Calculated properties

[HSE06-D3(BJ)//r²SCAN+rVV10] a-HfO2 slab with 6.7 surface OH per nm², reaction O-H* + ZrCl4 → O-ZrCl3* + HCl at a full inhibitor layer of butanethiol (bound by BuSH + OH* → C4H9S* + H2O; 3.3 per nm²), less one molecule per cell,, slab cell with a surface area of 1.19 nm² (remark: not checked against measurements; an unconfirmed saddle; one patch of a glass that a learned potential made): energy of the transition state with respect to the separated reactants = -0.86 eV, reaction barrier from the adsorbed state = 1.07 eV, ΔE‡ shift of the TS level by the inhibitor (inhibited − uninhibited, best site on each) = 1.00 eV
[optB88-vdW//r²SCAN+rVV10] bare W(110), reaction AlEt3 → AlEt2* + Et* (AlEt3 = triethylaluminium) at a full inhibitor layer of aniline (bound by aniline → C6H6N* + ½ H2; 2.7 per nm²), less one molecule per cell,, 1.48 nm² cell (remark: not checked against measurements): energy of the transition state with respect to the separated reactants = -1.40 eV, reaction barrier from the adsorbed state = 0.33 eV, ΔE‡ shift of the TS level by the inhibitor (inhibited − uninhibited, best site on each) = 0.75 eV, reaction energy to the adsorbed products, relative to the separated reactants = -1.86 eV
[r²SCAN+rVV10] bare Ru(0001), reaction [C3H3N2]* + Ru(tmm)(CO)3 → [C3H3N2]Ru(tmm)(CO)2* + CO (Ru(tmm)(CO)3 = tricarbonyl(trimethylenemethane)ruthenium) at a full inhibitor layer of imidazole (bound by imidazole → C3H3N2* + ½ H2; 4.4 per nm²), 1.57 nm² cell (remark: not checked against measurements; a spectator ligand has slipped on or left its metal; an unconfirmed saddle; the top may be a constrained point on the way into the layer): energy of the transition state with respect to the separated reactants = 0.89 eV, reaction barrier from the adsorbed state = 1.53 eV
[optB88-vdW//r²SCAN+rVV10] pristine (100) surface of TiN, reaction TiI4 → TiI3* + I* at a full inhibitor layer of butanethiol (bound by BuSH → C4H9S* + ½ H2; 5.6 per nm²), less one molecule per cell,, slab cell with a surface area of 1.78 nm² (remark: not checked against measurements; the inhibitors move aside, over an unknown barrier; the reference layer relaxed to a lower form): energy of the transition state with respect to the separated reactants = 0.68 eV, reaction barrier from the adsorbed state = 1.41 eV, ΔE‡ shift of the TS level by the inhibitor (inhibited − uninhibited, best site on each) = 3.98 eV, reaction energy to the adsorbed products, relative to the separated reactants = 0.19 eV